Calculated properties

Task: estimate the r2SCAN meta-GGA result for CoNpC (P4<sub>2</sub>/mmc).
Answer: largest atom-resolved magnetic moment 3.23 Bohr magnetons, saturation magnetization 0.00 T, magnitude of the spin polarisation P at the Fermi energy 0.00 % and energy by which FM order is favored over the best competing order -93 meV per magnetic atom

Task: estimate the HSE06 hybrid DFT result for SiO<sub>2</sub> (Ia-3d).
Answer: theoretical E<sub>gap</sub> 7.59 eV
Experiment gives SiO2 (amorphous, fused silica) a band gap of 9.0 eV (298 K).